Simulation summary

AgCuAu (I4mm, No. 107) was studied in LAK, where its mean atomic volume equals 16.9 Å3/atom.
Co<sub>2</sub>TiWO<sub>8</sub> (Amm2, No. 38) was studied in PBE (remark: not the ground state), where its formation energy from the elements equals -1.67 eV/atom.
Within PBEsol, GeSi<sub>2</sub>O<sub>6</sub> (C222, No. 21) is found to have a mean atomic volume of 14.9 Å3/atom.
When unstrained Si3N4 (amorphous) is measured, the band gap is 5.0 eV (approximate value). Within HSE06@PBE, willemite-II silicon nitride (-3% biaxial strain in the (110) plane) is found to have a calculated band gap E<sub>g</sub> of 5.30 eV.
Within LDA, CsF (Fm-3m) (on the lattice of TlF) is found to have a directionally averaged hole effective mass (harmonic mean) of 1.270 m_e.
Within SevenNet-0 (machine-learned potential), In<sub>2</sub>GaP<sub>3</sub> (I-4m2, No. 119) is found to have a mean atomic volume of 24.4 Å3/atom.
Within PBEsol, SnSi<sub>3</sub>C<sub>2</sub>Ge<sub>2</sub> (Amm2, No. 38) is found to have a unit cell dimension a of 3.786 Å, a lattice constant b of 6.394 Å, a unit cell dimension c of 10.75 Å, a calculated density of 4.749 g/cc and an average nearest-neighbor distance ⟨d<sub>NN</sub>⟩ of 2.070 Å.
Al2Ir (P4/mmm) was studied in TPSS (remark: doubtful: it includes the strain energy of another functional's geometry), where its formation energy from the elements equals -0.59 eV/atom.
Within LDA, Na2CO3 (C2/m) (+2.4% biaxial strain in the (001) plane) is found to have a calculated minimum vertical band gap of 4.207 eV.
NaLiCr2F8 (Immm) (+2.4% biaxial strain in the (100) plane) was studied in PBEsol, where its mean atomic volume equals 12.3 Å3/atom.
Pb<sub>2</sub>HfTiO<sub>6</sub> (P4mm, No. 99) was studied in r2SCAN, where its bulk elastic modulus equals 121 GPa.
Within PET-MAD-S 1.6 (machine-learned potential), Zr3Ti3C2N4 (Cm) (remark: without LO-TO splitting) is found to have a highest phonon wavenumber at q = 0 (without LO–TO splitting) of 625 cm-1.
sodium lanthanum sulfide (R-3m, No. 166) was studied in PBEsol (remark: without LO-TO splitting), where its highest phonon wavenumber at q = 0 (without LO–TO splitting) equals 241 cm-1.
Within WC, Mn6RuPd (P-6m2) is found to have a density of states within about 0.2 eV of the Fermi energy of 1.085 states/eV per atom.
Within PBEsol, Ni<sub>2</sub>AgCu (Fm-3m, No. 225) is found to have a mean magnitude of the group velocity on the Fermi surface of 1.951 10⁵ m/s and a largest local spin magnetic moment μ<sub>spin</sub> of 0.186 μ_B.
Within r2SCAN, Be<sub>12</sub>Pt (I4/mmm, No. 139) is found to have a mean atomic volume of 8.4 Å3/atom.
Within PBE, TiSiC2 (P63mc) (at 4 GPa) is found to have a unit cell dimension a of 3.217 Å, a unit cell dimension c of 10.32 Å, a calculated density of 3.588 g/cc, an average nearest-neighbor distance ⟨d<sub>NN</sub>⟩ of 1.912 Å, a minimum first-shell coordination distance d<sub>min</sub> of C of 1.874 Å and a longest C–neighbour distance in the first coordination sphere of 2.104 Å.
TaNbVN<sub>3</sub> (P3m1, No. 156) was studied in PW91, where its calculated band gap E<sub>g</sub> equals 0.00 eV.
Within PBE, InAlSb2 (R3m) (+4.5% shear strain between [11-20] and [0001]) is found to have a strain energy E<sub>s</sub> of 4.405 meV/atom and a σ<sub>shear</sub> of 0.942 GPa.
Within PBEsol, SnGeSiO<sub>6</sub> (P2, No. 3) is found to have a m<sub>e</sub>* of 0.50 m_e.
Within PBE, ScAl<sub>2</sub>BN<sub>4</sub> (P3m1, No. 156) is found to have a m<sub>e</sub>* of 0.79 m_e.
Within PBE, Li<sub>4</sub>GaBSb<sub>2</sub> (R-3m, No. 166) (at 6 GPa) is found to have a density of states within about 0.4 eV of the Fermi energy of 0.235 states/eV per atom.
TaZrCN (R3m, No. 160) was studied in SCAN, where its calculated band gap E<sub>g</sub> equals 0.00 eV.
ScTaPd6 (P4/mmm) (+3% uniaxial strain along [110]) was studied in PBEsol, where its strain energy E<sub>s</sub> equals 9.862 meV/atom and its uniaxial stress σ (positive in tension) equals 6.490 GPa.
Within PW91, WAsF (P-6m2, No. 187) is found to have a calculated band gap E<sub>g</sub> of 0.00 eV.
Within HSE06@PBE, Si3Ge3N8 (Pm) is found to have a calculated minimum vertical band gap of 4.664 eV.
wurtzite AlAs (P63mc) (+3% shear strain between [0001] and [11-20]) was studied in GFN1-xTB (tight binding), where its strain energy E<sub>s</sub> equals 1.355 meV/atom and its σ<sub>shear</sub> equals 0.667 GPa.
Within r2SCAN+rVV10, Rh<sub>5</sub>B<sub>4</sub> (P6<sub>3</sub>/mmc, No. 194) is found to have a density of states within about 0.4 eV of the Fermi energy of 0.308 states/eV per atom.
Within r2SCAN, Ga<sub>3</sub>As<sub>2</sub>Sb (I-4m2, No. 119) is found to have a mean atomic volume of 24.8 Å3/atom.
Within PBE, CaCd<sub>2</sub>As<sub>2</sub> (P-3m1, No. 164) (-0.5% biaxial strain in the (0001) plane) (remark: without LO-TO splitting) is found to have a highest phonon wavenumber at q = 0 (without LO–TO splitting) of 180 cm-1.
BiNbC<sub>2</sub> (R3m, No. 160) was studied in PBE+D3(BJ), where its m<sub>e</sub>* equals 0.46 m_e.
TaNbP<sub>2</sub> (C2/m, No. 12) was studied in PBE, where its calculated density equals 8.395 g/cc, its average nearest-neighbor distance ⟨d<sub>NN</sub>⟩ equals 2.461 Å, its unit cell dimension a equals 12.02 Å, its lattice constant b equals 3.490 Å, its unit cell dimension c equals 6.368 Å and its interaxial angle β in the conventional cell equals 95.94 °.